Simulation summary

crystal  symmetry  system  method  remark  product of resistivity and electron mean free path along the c direction [10⁻¹⁶ Ω m²]
ScTi₅  P-62m  on the lattice of ScHf5  r2SCAN meta-GGA  -  17.15
BaZnAgGe₂  I-4m2  -  r2SCAN meta-GGA  -  20.96
Nb₂W₂CN  I-4m2  -  r2SCAN meta-GGA  -  15.19
TiRh₄  I4/m  -  r2SCAN meta-GGA  -  13.34
SrCd₂Si₂  I4/mmm  -  DFT (PBEsol)  -  29.11
SrNi₂As₂  P-3m1  -  r2SCAN meta-GGA  -  21.55
Ba2Sr2Ag  P4/mmm  -  r2SCAN meta-GGA  -  28.86
AgRu₂  P6₃/mmc  -  DFT (PBEsol)  -  10.14
La2Cu2GeSi  P4mm  on the lattice of La2Ru2GeSi  DFT (PBEsol)  -  73.53
SrZn₂CdGa  I4mm  -  r2SCAN meta-GGA  -  13.92
Hf3PtZn2  P-3m1  -  r2SCAN meta-GGA  -  13.33
CaIrGa₃  I4mm  on the lattice of CaIrSn3  r2SCAN meta-GGA  doubtful: a control may not isolate what it is meant to, or may not be quite as described  17.84